Computed values

## Fe5Rh, (100)-oriented film, roughly 13 Å in thickness, outermost Fe sites occupied by Ni
HSE06 results
work function Φ: 4.08 eV

## Tl3SbAs2Te6 [C2/m, no. 12]
SOGGA results
volume per atom: 29.8 Å^3/atom

## AgBiSTe [P4/nmm, no. 129], (100) surface plane, slab thickness = 7.0 Å
PBEsol results
surface energy γ: 0.34 J/m^2

## VRu2Zn [Fm-3m, no. 225], (110) surface plane, slab thickness = 8.4 Å
r2SCAN+SOC results
theoretical Eg: 0.00 eV

## ScNi2Sb [P63/mmc, no. 194], (11-20) surface plane, slab thickness = 10.5 Å
PBEsol results
surface energy γ: 1.58 J/m^2

## Rb2LiCoCl6 [P-3m1], neutral Cl vacancy, 30-atom cell
B1WC results
remark: doubtful
theoretical largest Eg near the Fermi energy: 0.903 eV

## KTcO3 [P21/m, no. 11], (001) surface plane, slab thickness = 13.0 Å
r²SCAN results
CBM depth below vacuum: 2.53 eV

## V2IrTe6 [C2/m, no. 12], (010) surface plane, slab thickness = 5.9 Å
MACE-MPA-0 (machine-learned potential) results
surface energy γ: 0.55 J/m^2

## HfSSe [Cm, no. 8]
r2SCAN+D3(BJ) results
volume per atom: 23.9 Å^3/atom

## MgZn4S4Se [Imm2, no. 44], (100) surface plane, slab thickness = 3.9 Å
BEEF-vdW results
ionization potential: 6.20 eV

## Ba4GeP [P4/mmm, no. 123], C substitutional on P, 1 out of 4
AM05 results
remark: doubtful: it includes the strain energy of another functional's geometry
substitutional energy: 4.74 eV

## In2SbTe [P4/mmm]
MACE-MPA-0 (machine-learned potential) results
bulk modulus: 47 GPa

## AuAg4 [R-3m, no. 166], (10-11) surface plane, slab thickness = 9.9 Å
PBEsol results
density of states N(E) averaged over approximately EF ± 0.2 eV: 0.259 states/eV per atom

## A15 triniobium aluminide, Cd substitutional on Nb, 1 out of 24
OFR2 results
density of states N(E) averaged over approximately EF ± 0.4 eV: 1.028 states/eV per atom

## MoN [P3m1], Br substituting for N, 1 in 18
HSE06 results
density of states N(E) averaged over approximately EF ± 0.4 eV: 0.395 states/eV per atom

## Ca2Mg2Cu, (11-20) film, about 8 Å thick (on the ordered crystal's own axes), with Li for the outermost Ca
AM05 results
work function Φ: 2.94 eV